First-principles data

the Bethe-Salpeter equation (on r2SCAN's bands) run on Rb2Li2Mg3H3F7 [I4mm] finished: binding energy of the lowest singlet exciton by the Bethe-Salpeter equation = 1.588 eV, height of the lowest singlet exciton above the lowest triplet = 1293.2 meV, best-polarised oscillator strength of the first bright exciton = 18.4 per nm³, total oscillator strength of the first bright exciton = 6.13 per nm³, separation of the lowest singlet from the first that isn't dark = 0.000 meV, height of the first bright exciton above the lowest singlet = 0.000 meV
DFT-r2SCAN run on Na3VMn6Ga2As8 [P-3m1], (20-21) surface finished: surface energy = 0.81 J/m2